First-principles data

Crystal & Space group & Functional & Atomic volume [A^3/atom] \\
\hline
YRh4Ga2Al & R-3m & PBEsol & 14.8 \\